First-principles data

Calculations on trigonal TiLiNaF6 [P312] with SevenNet-0 (machine-learned potential) yield a B0 of 49 GPa.

Calculations on orthorhombic AgLaSi [Cmcm] with DFT (PBEsol) yield a B0 of 84 GPa.

Calculations on tetragonal ordered Cs0.75Rb0.25SrSb [I4mm] with PET-OMAD-S (machine-learned potential) yield a B0 of 16 GPa.

Calculations on Mg2CdHgZn4Te8 [Amm2] with MACE-MPA-0 (machine-learned potential) yield a B0 of 39 GPa.

With hybrid DFT (HSE06), we obtain for cubic RhZrSb [F-43m] a B0 of 155 GPa.

Calculations on In3GaN2As2 [Cm] with PET-OMAD-S+D3(BJ) (machine-learned potential) yield a B0 of 92 GPa.

Calculations on orthorhombic Ru3Nb5 [Cmmm] with PET-OMat-S (machine-learned potential) yield a B0 of 214 GPa.

With MACE-MPA-0+D3(BJ) (machine-learned potential), we obtain for monoclinic TaLaSr2O6 [C2/m] a B0 of 126 GPa.

Calculations on monoclinic Hg2BaCs2S4 [C2/m] with PET-OMAD-S (machine-learned potential) yield a B0 of 21 GPa.

With DFT (PBEsol), we obtain for marcasite FeS2 [Pnnm] a B0 of 173 GPa. In experiments on it, the bulk modulus is 146.5 GPa (marcasite, 298 K, DAC XRD compression).

With PET-OMAD-S (machine-learned potential), we obtain for Cd4SeTe3 [Amm2] a B0 of 43 GPa.

With PET-MAD-S 1.6+D3(BJ) (machine-learned potential), we obtain for monoclinic Ga2InTe2Se [Cm] a B0 of 24 GPa.